{"compound": "H-covered Si(001)-2×1", "system": "loss peak (mostly the Si-H stretch of SiH2 bonded to two Si) in the infrared difference spectrum (after less before, reacting groups only, field normal to the surface, 20 cm-1 line width) of the step H* + H* → H2(g) (with one atom from each of two neighbouring top atoms that aren't dimerised (SiH-H and GeH-H); each site atom also has an outer H), 2.4 nm² cell", "method": "r2SCAN+rVV10", "remark": "not checked against measurements; this method's intensities are noisy on Si and Ge, and weak ones by twofold or more; the product may have lower forms", "infrared intensity lost (per cell, as that of one line of the same height) [km/mol]": 10}
{"compound": "SiO2 (amorphous, surface OH: 4.1 nm⁻²)", "system": "loss peak (mostly the antisymmetric Si-O stretch of O bonded to two Si) in the infrared difference spectrum (after less before, reacting groups only, field normal to the surface, 20 cm-1 line width) of the step O-H* + O-SiMe2(NMe2)* → (O)2SiMe2* + HNMe2 (earlier: SiMe2(NMe2)2 binds at O-H and loses NMe2 as HNMe2), computational cell 1.5 nm² in area", "method": "r2SCAN+rVV10", "remark": "not checked against measurements; one small patch, and a learned potential made the glass; the product may have lower forms", "infrared intensity lost (per cell, as that of one line of the same height) [km/mol]": 82}
{"compound": "Ge(100)-2×1 saturated with one OH and one H per dimer (OH groups aligned on one side of the row)", "system": "loss peak (mostly the O-H stretch of OH bonded to Ge) in the infrared difference spectrum (after less before, reacting groups only, field normal to the surface, 20 cm-1 line width) of the step O-H* + HfCl4 → O-HfCl3* + HCl, computational cell 1.3 nm² in area", "method": "r2SCAN+rVV10", "remark": "not checked against measurements; this method's intensities are noisy on Si and Ge, and weak ones by twofold or more; the product may have lower forms", "infrared intensity lost (per cell, as that of one line of the same height) [km/mol]": 69}
{"compound": "β-Si3N4(0001) (NH2: 6.0 nm⁻², NH: 6.0 nm⁻²)", "system": "loss peak (mostly the antisymmetric N-H stretch of weakly hydrogen-bonded NH2 bonded to Si) in the infrared difference spectrum (after less before, reacting groups only, field normal to the surface, 20 cm-1 line width) of the step N-H* + Hf(NMe2)4 → N-Hf(NMe2)3* + HNMe2, computational cell 1.5 nm² in area", "method": "r2SCAN+rVV10", "remark": "not checked against measurements; the product may have lower forms", "infrared intensity lost (per cell, as that of one line of the same height) [km/mol]": 18}
{"compound": "hydroxylated monoclinic HfO2(-111) slab carrying 2.3 bridging and 2.3 terminal OH groups per square nanometer", "system": "loss peak (mostly the O-H stretch of OH bonded to Hf) in the infrared difference spectrum (after less before, reacting groups only, field normal to the surface, 20 cm-1 line width) of the step O-H* + SiMe3Cl → O-SiMe3* + HCl, computational cell 1.3 nm² in area", "method": "r2SCAN+rVV10", "remark": "not checked against measurements; the product may have lower forms", "infrared intensity lost (per cell, as that of one line of the same height) [km/mol]": 13}
{"compound": "hydroxylated bixbyite In2O3(111), with 3.4 bridging OH per nm²", "system": "loss peak (mostly the O-H stretch of OH bonded to three In) in the infrared difference spectrum (after less before, reacting groups only, field normal to the surface, 20 cm-1 line width) of the step O-H* + MoO2Cl2 → O-MoO2Cl* + HCl, 1.8 nm² cell", "method": "r2SCAN+rVV10", "remark": "not checked against measurements; the product may have lower forms", "infrared intensity lost (per cell, as that of one line of the same height) [km/mol]": 4.2}